Calculated properties

formula & symmetry & functional & calculated VBM–CBM gap [eV] \\
\hline
triclinic Re$_2$Se$_3$S & #2 & HSE06 & 1.9 \\